DFT results

wurtzite silicon carbide; Tersoff (force field); energy relative to the P3m1 structure: -0.01 meV/atom